[DFT-PBEsol] cubic BN, Ta_i, in the energetically most favorable arrangement on its migration route (remark: not checked against measurements): relaxation volume (charge +2, Fermi level at the valence band top) = 25.3 Å³, relaxation volume (charge +2, Fermi level at the conduction band bottom) = 26.2 Å³
[DFT-r2SCAN] cubic Sc2O3 (space group Ia-3), Al on Sc's site next to a vacancy of Sc, in its lowest form at each charge (remark: the pair may not be bound; not checked against measurements): relaxation volume (charge -3, Fermi level at the valence band top) = 1.8 Å³, relaxation volume (charge -3, Fermi level at the conduction band bottom) = -2.2 Å³, slope of the formation energy with tensile biaxial strain in the (001) plane (charge -3, Fermi level at the valence band top, minimum over orientations) = -31 meV/%, slope of the formation energy with tensile biaxial strain in the (001) plane (charge -3, Fermi level at the valence band top, maximum over orientations) = -17 meV/%, slope of the formation energy with tensile strain under uniaxial stress along [110] (charge -3, Fermi level at the valence band top, minimum over orientations) = -60 meV/%, slope of the formation energy with tensile strain under uniaxial stress along [110] (charge -3, Fermi level at the valence band top, maximum over orientations) = 37 meV/%
[DD-r2SCAN] diamond cubic Si (space group Fd-3m), Au_Si-Sn_Si associate, global-minimum configuration found for each charge state (remark: the spin is unsure): relaxation volume (charge 0) = 13.7 Å³, slope of the formation energy with tensile biaxial strain in the (001) plane (charge 0, minimum over orientations) = -168 meV/%, slope of the formation energy with tensile biaxial strain in the (001) plane (charge 0, maximum over orientations) = -77 meV/%, slope of the formation energy with tensile strain under uniaxial stress along [110] (charge 0, minimum over orientations) = -150 meV/%, slope of the formation energy with tensile strain under uniaxial stress along [110] (charge 0, maximum over orientations) = -2 meV/%
[DFT-r2SCAN] Cu (space group Fm-3m), Br interstitial migration, via kick-out of Cu by Br, at the highest saddle point of the 3D diffusion path, Br coordinated by 12 Cu, host Cu displaced from its lattice sites (remark: rough, from a coarse k-mesh): relaxation volume = 34.8 Å³